[DFT (r2SCAN)] wurtzite InN (#186), Ta interstitial: Bader charge of the Ta atom in charge state +5 = 2.43 e